1. Ba3BiRu2O9 in No. 15: r2SCAN meta-GGA nearest neighbours (Ru–O) 1.93 Å, nearest neighbours (Bi–O) 2.28 Å, nearest neighbours (Ba–O) 2.75 Å
2. Al4SiO8 in No. 12, Al(i) center: r²SCAN with HSE06 band edges (remark: further charges may be stable) zero phonon line (hole capture at charge +2) 4.32 eV, relaxation energy (hole capture at charge +2) 2.44 eV, mean phonon energy (hole capture at charge +2) 57 meV, lower bound on the Huang Rhys factor (hole capture at charge +2) 42.4, classical barrier to nonradiative capture (hole capture at charge +2) 0.36 eV, emission peak if radiative (hole capture at charge +2) 1.89 eV
3. CeYC2Br2 in No. 8: r²SCAN+rVV10 exfoliation energy 14.1 meV/Å², exfoliation energy 32 meV/atom, layer states at Fermi level 0.39 per eV per atom, layer work function 4.71 eV, layer net moment 0.92 μB per formula unit
4. InGa7N8 in No. 8, (021) face, terminated by InGa3N4 over N, from the bulk band edges: HSE06 hybrid DFT ionization potential 5.9 eV
5. Sc5SbS4 in No. 71: r2SCAN meta-GGA nearest neighbours (Sc–S) 2.57 Å, nearest neighbours (Sc–Sb) 2.70 Å
6. Sc6Al2O in No. 225, (100) face, terminated by Sc2Al2 over Sc4O and, on the other side, terminated by Sc4O over Sc2Al2: r2SCAN meta-GGA mean surface energy 1.30 J/m², mean tensile surface stress averaged over directions 1.6 N/m
7. K2Na3SiP3 in No. 62, (001) face, terminated by Na over P, from the bulk band edges: HSE06 hybrid DFT ionization potential 3.5 eV
8. La2Cu2O5 in No. 55: r2SCAN meta-GGA energy above hull 13 meV/atom, cohesive energy 5.71 eV/atom, density 7.21 g/cm³